{"formula": "CuAlC2O6", "sg": "R-3", "case": "(0001) plane strained biaxially by +1.5%", "xc": "HSE03", "computed band-gap energy [eV]": 3.22}
{"formula": "Sn2HfS6", "sg": "P-3m1", "case": "(0001) plane strained biaxially by -2%", "xc": "PBE+D3(BJ)", "mean atomic volume [Å³/atom]": 21.6}
{"formula": "zinc-blende AlSb", "xc": "GW (G0W0 from PBE)", "computed direct band gap [eV]": 1.990, "lab value": "smallest direct gap = 2.38 eV (sphalerite)"}
{"formula": "Sn2Sb2Te5", "sg": "R3m", "xc": "LDA", "mean atomic volume [Å³/atom]": 31.7}
{"formula": "ordered CoNiSi0.5Ge1.5", "sg": "Pm", "xc": "RPBE", "remark": "doubtful: it includes the strain energy of another functional's geometry", "ΔH_f [eV per atom]": -0.26}
{"formula": "Ta2PtNiSi2", "sg": "P21/m", "xc": "MACE-MPA-0 (machine-learned potential)", "Voigt–Reuss–Hill shear modulus [GPa]": 105.4, "Hill-averaged Young's modulus [GPa]": 278.1}
{"formula": "Cd3S2Se", "sg": "P3m1", "xc": "PBE", "directionally averaged hole effective mass (harmonic mean) [mₑ]": 0.314}
{"formula": "ordered YSc0.5Ga0.5N2", "sg": "R3m", "xc": "MACE-MPA-0 (machine-learned potential)", "stiffness matrix element C44 [GPa]": 80.51}
{"formula": "ordered GaTe0.25Se0.75", "sg": "P3m1", "case": "(0001) plane strained biaxially by +0.5%", "xc": "PET-OMat-S+D3(BJ) (machine-learned potential)", "mean atomic volume [Å³/atom]": 26.0}
{"formula": "Al2PAs", "sg": "P-4m2", "case": "-1.2% biaxial strain in the (001) plane", "xc": "GLLB-SC", "computed band-gap energy [eV]": 2.14}
{"formula": "Fe7Mo", "sg": "Im-3m", "xc": "LDA", "total magnetic moment per atom [μB/atom]": 1.68}
{"formula": "Sn2CGe", "sg": "Cm", "xc": "SevenNet-l3i5 (machine-learned potential)", "ΔH_f [eV per atom]": 0.55}